First-principles data

Calculations on InGaTe2 in I222 with r2SCAN yield a calculated band gap of 0.30 eV.
Calculations on trigonal AlGa₅As₆ in P3m1 (biaxial ε∥ = -1.2%, (0001) plane) with LDA+SOC yield a calculated smallest direct gap of 0.448 eV.